Simulation summary

Task: estimate the SevenNet-0 (machine-learned potential) result for neutral interstitial carbon (C_i) in ZnAl (P4/nmm) (32-site supercell, μ_Al at the Al-rich limit).
Answer: formation energy 1.2 eV

Task: estimate the HSE06 result for Cs2FeF6(11-20) surface (P-3m1) (d_slab = 12.2 Å).
Answer: largest spin moment on one atom 3.408 μB

Q: What does r²SCAN give for neutral scandium on the yttrium site (ScY) in Y2Sc2O (P4/mmm) (30-atom simulation cell, with respect to the elemental phases)?
A: The formation energy is 0.3 eV.

Q: What does HSE06 give for BaLaCuS3(0 1 0) surface (P21/m) (d_slab = 4.1 Å)?
A: The calculated smallest direct gap is 2.727 eV.

Task: estimate the MACE-MPA-0 (machine-learned potential) result for Ag2GaBO4 (I-4) (remark: without LO-TO splitting).
Answer: highest zone-center phonon 819 cm-1

Task: estimate the PBEsol result for a neutral H interstitial in Sr2CuSi (R3m) (28-atom cell).
Answer: density of states within about 0.4 eV of the Fermi level 0.634 states/eV per atom

Q: What does r²SCAN give for Ta substituting for Sc (site 1 of 3) in Sc4InBiO (P21/m) (1 in 16)?
A: The density of states within about 0.4 eV of the Fermi level is 0.730 states/eV per atom.

Q: What does HSE06 give for Sn2Zr3Se8(1 1 0) surface (C2/m) (d_slab = 20.0 Å)?
A: The mean distance to the nearest neighbour is 2.642 Å, the distance between the film's outermost nuclei is 18.16 Å and the shortest distance between two atoms is 2.514 Å.